r2SCAN predicts that Sr2TmSbO6 [P21/c] has a distance to the next valence band of 0.00 eV.
r2SCAN+rVV10 predicts that Cs2TlInCl4 [P2/m] has a distance to the next valence band of 0.74 eV.
r2SCAN+rVV10 predicts that C12H21N2NaS [P-1, triclinic] has a distance to the next valence band of 0.08 eV.
r2SCAN+rVV10 gives Tl3Hg2Cl7 [I4/mmm] a distance to the next valence band of 0.08 eV.
r2SCAN+rVV10 predicts that C11H8FNO [P-1, triclinic] has a distance to the next valence band of 0.07 eV.
r2SCAN+rVV10 gives Cl5ThTl [Immm, orthorhombic] a distance to the next valence band of 0.53 eV.
r2SCAN predicts that CaGe(BO3)2 [C2/c] has a distance to the next valence band of 0.00 eV.
r2SCAN predicts that NaO4Rb2Re [I-4, tetragonal] has a distance to the next valence band of 2.17 eV.